DFT results

C$_{10}$H$_{10}$O$_4$Te$_2$ (P-1, triclinic) / rVV10 / formation energy -0.32 eV per atom
LaIn$_2$BiSe$_4$ (P2/m, monoclinic) / DFT-r2SCAN / formation energy -0.98 eV per atom
CeAu4ZnGa (P42/mmc) / OFR2 (remark: doubtful: it includes the strain energy of another functional's geometry) / formation energy -0.47 eV per atom
CrRhF$_6$ (P-31c, trigonal) / GAM (remark: doubtful: it includes the strain energy of another functional's geometry) / formation energy -2.10 eV per atom